Simulation summary

## LaF2 (I4/mmm)
r²SCAN results
magnetic moment: 0.00 μB/atom

## Te4TiZn2 (P2, No. 3)
r2SCAN+rVV10 results
remark: the magnetic order is undecided
magnetic moment: 0.01 μB/atom

## InMnSi (Pnma, No. 62)
r²SCAN results
magnetic moment: 0.00 μB/atom

## PtGa (P213)
r²SCAN results
magnetic moment: 0.00 μB/atom

## Co4Lu3Tl3 (Cmmm, No. 65)
r²SCAN results
remark: the magnetic order is undecided
magnetic moment: 0.68 μB/atom

## Al4CrV (C2, No. 5)
r²SCAN results
magnetic moment: 0.00 μB/atom

## Mn4O9W2 (Cc, No. 9)
r2SCAN+U results
magnetic moment: 0.53 μB/atom

## Al2Se4Zn (Cm, No. 8)
r²SCAN results
magnetic moment: 0.00 μB/atom

## CoO6Rh3 (R3, No. 146)
r²SCAN results
remark: the magnetic order is undecided
magnetic moment: 0.00 μB/atom

## δ-Al3Ni2 (P-3m1, No. 164)
PBEsol results
magnetic moment: 0.00 μB/atom

## K2ZnSn (Cmcm)
r²SCAN results
magnetic moment: 0.00 μB/atom

## MgCu2Sb2 (P-4m2)
r2SCAN+rVV10 results
magnetic moment: 0.00 μB/atom

## O12Pd4Ru5 (P2/m, No. 10)
r²SCAN results
magnetic moment: 0.00 μB/atom

## BiNiO3 (R3, No. 146)
HSE06 results
remark: the magnetic order is undecided
magnetic moment: 0.00 μB/atom

## CuFeScIrO5 (P3m1)
r²SCAN results
magnetic moment: 0.00 μB/atom

## BaO4Ti2 (Amm2, No. 38)
r2SCAN+U results
magnetic moment: 0.00 μB/atom

## Bi3Ni3Ti2 (Imm2, No. 44)
r2SCAN+rVV10 results
magnetic moment: 0.00 μB/atom

## HfFe3Ag2As4 (P21/m)
r2SCAN+rVV10 results
magnetic moment: 0.31 μB/atom

## O5RhSc2 (C2/m, No. 12)
r²SCAN results
remark: the magnetic order is undecided
magnetic moment: 0.12 μB/atom

## In3O5 (P21/c)
r²SCAN results
remark: the magnetic order is undecided
magnetic moment: 0.00 μB/atom

## MnScO3 (Cc)
r2SCAN+U results
magnetic moment: 0.80 μB/atom

## As3Cd4Tl (R-3m, No. 166)
r²SCAN results
magnetic moment: 0.00 μB/atom

## AuCoCuSe3 (Pm, No. 6)
r2SCAN+rVV10 results
remark: the magnetic order is undecided
magnetic moment: 0.15 μB/atom

## Ba3CrFe3O18W3 (P3, No. 143)
r2SCAN+U results
remark: the magnetic order is undecided
magnetic moment: 0.00 μB/atom

## Ho2ScGe2 (P4/mbm)
r²SCAN results
remark: 4f moments left out; the magnetic order is undecided
magnetic moment: 0.09 μB/atom

## CaCo3Cu5 (P3m1, No. 156)
r²SCAN results
remark: the magnetic order is undecided
magnetic moment: 0.60 μB/atom

## Li2Rh2Zn2B (I4/mmm)
r²SCAN results
magnetic moment: 0.00 μB/atom

## Bi2UO6 (P-3m1)
r²SCAN results
magnetic moment: 0.00 μB/atom

## GaGdO2 (P2/m, No. 10)
r²SCAN results
remark: the magnetic order is undecided
magnetic moment: 0.01 μB/atom

## C3Hf4S2V (P-3m1, No. 164)
PBEsol results
magnetic moment: 0.00 μB/atom

## BClK4N2 (P63/mmc, No. 194)
r²SCAN results
magnetic moment: 0.00 μB/atom

## HfMo3O6 (C2/m)
r²SCAN results
magnetic moment: 0.00 μB/atom